Compound & Space group & Case & Method & net spin moment [μB per atom] \\
\hline
Fe2BiAsO6 & R3, rhombohedral & FM state & DFT-PBEsol & 0.60 \\
Fe2RuPt & P4/mmm, tetragonal & at 2 GPa & DFT-PBEsol & 1.38 \\
KSc2CrF10 & Pmma, orthorhombic & - & PBE+U & 0.00 \\
WReS3Te & P3m1, trigonal & - & PBE+D3(BJ) & 0.04 \\